a-SiO2 (4.1 OH/nm²), reaction O-H* + Ta(NMe2)5 → O-Ta(NMe2)4* + HNMe2 (Ta(NMe2)5 = pentakis(dimethylamido)tantalum) at a full inhibitor layer of bis(dimethylamino)dimethylsilane (bound by SiMe2(NMe2)2 + H* → SiC4H12N* + C2H7N; 2.1 per nm²), less one molecule per cell,, 10 Pa gas pressure, 1.45 nm² cell; transition-state theory on HSE06-D3(BJ)//r2SCAN+rVV10 (remark: not checked against measurements; one patch of a glass that a learned potential made; the reference layer relaxed to a lower form; the slab has a lower form; with estimated vibrations); Arrhenius activation energy of the reaction from the adsorbed state (250 °C) 0.44 eV; log10 of the rate constant of the reaction from the adsorbed state in s⁻¹ (250 °C) 10.1; log10 of the reverse rate constant in s⁻¹ (250 °C) 11.8; log10 of the reaction probability per collision (250 °C) -1.3